Compound & Symmetry & Theory & ΔE$_f$ [eV/atom] \\
\hline
Ru$_4$RhAl$_5$ & P4/m, tetragonal & DFT-PBEsol & -0.74 \\